Calculated properties

compound  space group  method  remark  mixing enthalpy (reference states: Au and Na, both in space group Im-3m) [meV per atom]
NaAu3  Fm-3m  PBE  doubtful: the cell and its end members may not have kept one structure  -154.5